Computed values

* NbTiB4 in P6/mmm, neutral interstitial C atom (C_i), 24-atom cell, from the pure elements: AM05 (remark: doubtful: it includes the strain energy of another functional's geometry) E_form 5.7 eV